ZnGa₂O₂ [No. 11] by r²SCAN+rVV10 -> density 6.19 g/cm³, energy above competing phases 86 meV/atom, cohesive energy 4.05 eV/atom, states at Fermi level 0.11 per eV per atom
GeSe₃ [No. 20] by r²SCAN+rVV10 -> density 4.51 g/cm³, energy above competing phases 38 meV/atom, cohesive energy 3.23 eV/atom; vs experiment: GeSe3 (amorphous): density 4.355 g/cm³ (293 K)